Simulation summary

compound, space group, functional, net magnetic moment μ [Bohr magnetons per atom]
K2PtO4, I4/mmm, r2SCAN, 0.00